Computed values

Si-Ge bond breaking by HF2⁻(aq) in SiGe modeled as a Si(OH)F2-GeH3 cluster, 3 additional explicit water molecules, 1 M etchant, associative mechanism
functional: PBE0-D3(BJ)/SMD//B3LYP-D4
remark: this method missed its lab check
Int4 free energy relative to the separate reactants at 25 °C (bond broken, new group on the centre): 6.6 kJ mol⁻¹
ΔG of the product complex vs. separated reactants (25 °C): -100.1 kJ mol⁻¹

rupture of the Si–N linkage of Si(NH2)2(OH)–NH2 (a molecular model of silicon nitride) by H3PO4 and H3O⁺ acting together in water, associative mechanism, 3 additional explicit waters, preformed etchant complex at 1 mol/L
functional: ωB97M-V/SMD//B3LYP-D4
remark: this method missed its lab check
ΔG(INT4) vs. separated reactants (adduct, 25 °C): -141.0 kJ mol⁻¹
free-energy difference at 25 °C (fifth transition state, with Si–N cleavage, minus separated reactants): -101.0 kJ mol⁻¹
ΔG of the product complex vs. separated reactants (25 °C): -178.5 kJ mol⁻¹